{"compound": "SrCo2Al9", "space_group": "P6/mmm", "method": "BEEF-vdW", "density of states within about 0.4 eV of the Fermi energy [states/eV per atom]": 0.212}
{"compound": "cubic VNbF6", "space_group": "Fm-3m", "system": "Mo_Nb center, 1 in 4", "method": "LDA", "remark": "not the ground state; doubtful", "ΔE_sub [eV]": 2.20}
{"compound": "hexagonal Pt2LaSrP2", "space_group": "P6_3/mmc", "system": "V_La⁰ center, 36-atom cell", "method": "MS0", "density of states within about 0.4 eV of the Fermi energy [states/eV per atom]": 0.377}
{"compound": "hexagonal InCu2Mg", "space_group": "P6_3/mmc", "system": "Mg_Cu⁰ center, 32-atom cell, from the pure elements", "method": "PET-OMat-S (machine-learned potential)", "E_form [eV]": 0.35}
{"compound": "Nb2W2S3Se5", "space_group": "Pm", "system": "I substituting for Se (site 1 of 5), 1 in 10", "method": "HSE06+D3(BJ)", "density of states within about 0.4 eV of the Fermi energy [states/eV per atom]": 0.283}
{"compound": "Au4Cu2Zn3", "space_group": "C2/m", "system": "(010) surface, 3.8 Å film", "method": "HISS", "remark": "doubtful", "density of states within about 0.2 eV of the Fermi energy [states/eV per atom]": 0.285}
{"compound": "BiAlO3", "system": "(100) film, about 8 Å thick (on the ordered crystal's own axes)", "method": "LDA", "calculated band gap [eV]": 2.43}
{"compound": "tetragonal Pd5FeSb", "space_group": "P4/mmm", "system": "Os_Fe center, 1 in 4", "method": "mBEEF", "remark": "doubtful: it includes the strain energy of another functional's geometry", "ΔE_sub [eV]": 2.72}
{"compound": "grattarolaite (Fe3PO7)", "space_group": "R3m", "system": "neutral P-on-Fe antisite, 33-atom cell", "method": "PBEsol", "remark": "not the ground state", "net μ_spin per cell [μ_B]": 38, "maximum local spin moment [μ_B]": 3.988}
{"compound": "germanium phosphide (GeP)", "system": "isolated sheet", "method": "r2SCAN", "E_vac − E_CBM [eV]": 4.42}
{"compound": "orthorhombic Zn2AgMg5", "space_group": "Fmmm", "system": "O_i⁰ center, 32-atom cell", "method": "r2SCAN", "maximum change in position of a host atom [angstrom]": 0.277}
{"compound": "tetragonal PdMoWV", "space_group": "I4mm", "method": "PBEsol", "θ_D from elastic constants [K]": 375.0}
{"compound": "monoclinic La2C2O", "space_group": "C2/c", "method": "PBEsol", "θ_D from elastic constants [K]": 280.0}
{"compound": "orthorhombic Pb4CaS5", "space_group": "Immm", "method": "HSE06", "average electron effective mass [m0]": 0.27}
{"compound": "Sn3Si3C2", "space_group": "Pmm2", "method": "PBEsol", "cell volume per atom [Å^3/atom]": 19.2}
{"compound": "tetragonal Na4KCs3Se2Te2", "space_group": "I4mm", "method": "PBEsol", "average electron effective mass [m0]": 0.23}